Simulation summary

| crystal | symmetry | system | method | energy relative to the unstrained cell [meV/atom] | uniaxial stress, positive in tension [GPa] |
|---|---|---|---|---|---|
| Ca₂Sn₃O₈ | C2/m | -1% uniaxial strain along [010] | PET-OMAD-S (machine-learned potential) | 0.701 | -1.655 |